DFT results

Crystal, Symmetry, System, Method, Remark, Result
InZnHf₄N₂, "P-6m2, #187", "neutral N-site vacancy, 32 atoms/cell", PBEsol, -, N(E) within ~0.4 eV of EF 0.446 states/eV per atom
PdNb₃, "Pm-3n, #223", -, r2SCAN, -, N(E) within ~0.4 eV of EF 1.067 states/eV per atom
Pd₂CaO₄, "I4₁/a, #88", "neutral Ca-on-Pd antisite, 28 atoms/cell", AM05, -, N(E) within ~0.4 eV of EF 0.830 states/eV per atom
YNbSi, P4/nmm, -, LDA, -, N(E) within ~0.4 eV of EF 0.829 states/eV per atom
CuTeSe, "P2₁3, #198", "P incorporated on the Se sublattice, dopant: P, 25%", r2SCAN, -, N(E) within ~0.4 eV of EF 0.615 states/eV per atom
CuAu₃, "C2/m, #12", "Pt incorporated on the Au sublattice (site 2 of 3), 1 out of 24", PBEsol, -, N(E) within ~0.4 eV of EF 0.300 states/eV per atom
Mn₂Ge, "P6₃/mmc, #194", "As incorporated on the Ge sublattice, dopant: As, 16.7%", optB86b-vdW, -, N(E) within ~0.4 eV of EF 1.001 states/eV per atom; spin polarisation near the Fermi level -10.85 %; total magnetization of the cell 22.13 μB; highest spin magnetic moment among all atomic sites 1.997 μB
ordered InP₀.₂₅Sb₀.₇₅, "R3m, #160", "neutral Sb self-interstitial, 32 atoms/cell", r2SCAN+SOC, doubtful: a label or description may not fit the structure that was computed, N(E) within ~0.4 eV of EF 0.113 states/eV per atom